DFT results

Compound  Symmetry  Functional  Remark  Result
ZrRhGa  P-6m2  WC  doubtful: it includes the strain energy of another functional's geometry  energy relative to the P-62m structure 96.54 meV/atom
LaRhNiSnSb  P4/nmm  HSE06  doubtful: it includes the strain energy of another functional's geometry  formation energy -0.93 eV per atom